triclinic Mg5O15Ta4 in P1, no. 1; r²SCAN; heat of formation -3.1 eV per atom
Ti6RhGa in P4/mmm; r²SCAN; heat of formation -0.3 eV per atom
3C-SiC in F-43m; r²SCAN; heat of formation -0.3 eV per atom [experiment: formation enthalpy = -62.7 kJ/mol, or -0.325 eV/atom (3C, 298 K)]
Sc6Ti7N12 in R-3; r²SCAN; heat of formation -2.0 eV per atom
SrMg23O24 in Cmmm; HSE06; heat of formation -2.7 eV per atom
tetragonal CeN2Sm in I4_1/amd, no. 141; r²SCAN; heat of formation -1.7 eV per atom
LaZr2Pt in P42/n; r²SCAN; heat of formation -0.5 eV per atom
monoclinic AlGa3O16Sm4Sr4 in C2, no. 5; r²SCAN; heat of formation -3.1 eV per atom
inverse spinel cobalt ferrite in P4_122, no. 91; r²SCAN+U; heat of formation -1.6 eV per atom [experiment: CoFe2O4 (cubic, Fd-3m): formation enthalpy = -1088.7 kJ/mol, or -1.6119 eV/atom (298 K)]
monoclinic MnN32NaSr23W7 in Cm, no. 8; r²SCANh; heat of formation -1.0 eV per atom
ReCoNi12Zn2 in P4/mmm; r²SCAN; heat of formation -0.1 eV per atom
orthorhombic InIrLa in Pnma, no. 62; r²SCAN; heat of formation -0.8 eV per atom
rhombohedral Al2C3N6 in R-3c, no. 167; r²SCAN; heat of formation -0.5 eV per atom
hexagonal Ti6W3Re3C12H in P-62m, no. 189, spin-paired calculation; r²SCAN; heat of formation -0.4 eV per atom
tetragonal BiGaHg2 in I-42d, no. 122; r²SCAN+rVV10; heat of formation 0.1 eV per atom
rhombohedral HgOS in R3, no. 146; r²SCAN+rVV10; heat of formation -0.7 eV per atom